Compound & System & Method & Shortest N–Ir bond length between adsorbate and surface [Å] & Maximum N–H bond distance in the adsorbate [Å] & Nitrogen–nitrogen bond length in the adsorbate [Å] \\
\hline
N2H4* on Ir(111) at an EtCp precoverage of 1.9 nm⁻² & A = 1.61 nm² & rev-vdW-DF2 & 2.14 & 1.04 & 1.45 \\